DFT results

trigonal Sn3SeTe2 [P-3m1, No. 164], Sb atom occupying a Se lattice site, on 1 of 4 sublattice sites by PET-OMat-S (machine-learned potential) -> substitutional energy 1.04 eV